At the r²SCAN level, Y substituting for Hf in HfNb3O6 [R-3] (1 in 4) (remark: doubtful: the moment doesn't fit the electron count, so bands are partly filled on this k-mesh) shows a calculated widest gap near the Fermi level of 1.179 eV and a calculated gap between filled and empty levels of 0.000 eV.
At the rev-vdW-DF2 level, a Re-on-Cu substitution (Re_Cu) in L21 TiCu₂Al (on 1 of 16 sublattice sites) (remark: doubtful: it includes the strain energy of another functional's geometry) shows a substitution energy of 0.25 eV.
At the PBEsol+D3(BJ) level, tetragonal ordered Ba₀.₂₅Sr₀.₇₅S(110) [P4/mmm, tetragonal] (t_film = 9.1 Å) (remark: doubtful: it includes the strain energy of another functional's geometry) shows a surface energy of 0.68 J/m².
According to HISS, neutral antisite Cu on the Si sublattice (Cu_Si) (next to 6 Cu, 2 Hf and 1 Ti) in monoclinic Hf₂TiCu₄Si₄ [C2/m, monoclinic] (supercell of 33 atoms) has a density of states within about 0.4 eV of the Fermi level of 0.295 states/eV per atom.
According to r²SCAN, the (110) surface of Ag2Cu7 [Immm] (4.2 Å film) has a surface energy of 1.35 J/m².
According to r²SCAN, Hf substituting for In in wolframite-type InVO4 [P2/c] (1 in 4) (remark: doubtful) has a substitution energy of -5.49 eV.
At the MACE-MPA-0 (machine-learned potential) level, a neutral Cu interstitial in CuInTe2 [R3m] (28-atom cell, from the pure elements) shows a formation energy of 0.64 eV.
According to r²SCAN, orthorhombic BaCoSi₂(100) [Pmmn, orthorhombic] (t_film = 9.7 Å) has a work function of 2.94 eV.
According to vdW-DF-cx, an Au-on-Nb substitution (Au_Nb) in 2H-NbS₂ (on 1 of 8 sublattice sites) has a density of states within about 0.4 eV of the Fermi level of 0.536 states/eV per atom.
According to HSE06, a neutral Se-site vacancy (V_Se) (site 2 of 2) in triclinic ordered CdS₀.₅Se₀.₅ [P1̄, triclinic] (supercell of 36 atoms) has a calculated widest gap near the Fermi level of 0.651 eV and a calculated gap between filled and empty levels of 0.000 eV.
At the MVS level, a (001) film of CaCrO3 (about 8 Å thick, with Se for the outermost O) shows a calculated band gap of 0.00 eV.
According to HSE06, a Cl-on-Te substitution (Cl_Te) in tetragonal Hf₅Te₄ [I4/m, tetragonal] (on 1 of 12 sublattice sites) has a substitution energy of 0.88 eV.
At the PBEsol level, a neutral H-site vacancy (V_H) (site 3 of 4) in monoclinic ZnN₂H₄Te [P2₁, monoclinic] (supercell of 32 atoms) (remark: doubtful: differences from other cells or methods may come from unequal k-meshes, smearings or other settings) shows a largest spin moment on one atom of 0.235 μB.
At the PBEsol level, tetragonal SrMnSi(100) [P4/nmm, tetragonal] (t_film = 3.9 Å) shows a magnetic moment of 0.85 μB per atom.
According to HSEsol, monoclinic SrVO₃(010) [P2₁/m, monoclinic] (t_film = 7.9 Å) has a magnetic moment of 0.20 μB per atom.
According to r²SCAN, orthorhombic Sc₂Zn [Pnma, orthorhombic] has a lattice constant a of 6.228 Å, a lattice constant b of 4.704 Å, a lattice constant c of 8.397 Å, a density of 4.193 g/cm³, a mean distance to the nearest neighbour of 2.786 Å and a shortest distance between two atoms of 2.760 Å.